First-principles data

| Formula | Symmetry | Theory | Remark | Result |
|---|---|---|---|---|
| ScInAl2N4 | P2/m | DFT-PBEsol | - | hole effective mass mh* harmonically averaged over directions 0.550 m₀; modulus of rigidity (Hill average) 146.4 GPa; VRH-averaged elastic modulus E 360.5 GPa; isotropic Poisson ratio (VRH) 0.231; vL (polycrystal) 8.671 km/s |
| orthorhombic SnHfSi₂O₈ | No. 65 | DFT-r2SCAN | - | hole effective mass mh* harmonically averaged over directions 1.524 m₀; modulus of rigidity (Hill average) 142.7 GPa; VRH-averaged elastic modulus E 362.9 GPa; isotropic Poisson ratio (VRH) 0.271; vL (polycrystal) 8.256 km/s |
| HgAlSbTe | R3m | TASK | - | hole effective mass mh* harmonically averaged over directions 0.168 m₀ |
| rhombohedral Sm₆IrO₁₂ (samarium iridium oxide) | No. 148 | DFT-r2SCAN | doubtful: the cell isn't fully relaxed | hole effective mass mh* harmonically averaged over directions 3.424 m₀; max. atomic spin moment ms 4.876 Bohr magnetons |
| orthorhombic MgZnGeO₄ | No. 74 | DFT-PBEsol | doubtful | hole effective mass mh* harmonically averaged over directions 1.351 m₀ |
| tetragonal CsAgOsO₄ (cesium silver osmium oxide) | No. 82 | DFT-PBEsol | - | hole effective mass mh* harmonically averaged over directions 2.786 m₀; modulus of rigidity (Hill average) 5.02 GPa; VRH-averaged elastic modulus E 13.82 GPa; C11 31.75 GPa; C12 8.67 GPa |
| rhombohedral CsAg₂YCl₆ (cesium silver yttrium chloride) | No. 148 | r2SCAN+SOC | doubtful | hole effective mass mh* harmonically averaged over directions 3.619 m₀ |
| rhombohedral Cu₂TeCl₆ | No. 148 | rVV10 | doubtful | hole effective mass mh* harmonically averaged over directions 2.926 m₀ |